Computed values

PET-OMat-S (machine-learned potential) run on Mg3CuN (space group Pm-3m) finished: shear modulus (Hill average) = 50.66 GPa, Young's modulus (Hill average) = 123.5 GPa, elastic constant C11 = 138.9 GPa, elastic constant C12 = 40.48 GPa, elastic constant C44 = 51.65 GPa, Poisson's ratio (Hill average) = 0.219
PBE0 run on La2Na2NCl5 (space group I4/mmm, no. 139) finished: theoretical band gap = 1.24 eV
HSE06 hybrid DFT run on Nb3W2Mo3 (space group Immm) finished: theoretical band gap = 0.00 eV
HSE06@PBE run on CdBr2, sheet, on the lattice of CdCl2 finished: ionization energy = 7.76 eV